First-principles data

Task: estimate the r2SCAN+rVV10 result for the band of the Si-O stretch of OH bonded to In and Si (one mode per cell) at the reacting site after the step In-O-H* + HfCl4 → In-O-HfCl3* + HCl (earlier: InMe3 binds at O-H and loses Me as CH4, then H2O replaces the grafted group's Me with OH, releasing CH4 (twice)) on α-cristobalite SiO2(101) with 4.9 single silanols per nm² (1.6 nm² cell) (remark: such values missed their lab check in r2SCAN+rVV10; the product may have lower forms).
Answer: harmonic wavenumber 847 cm-1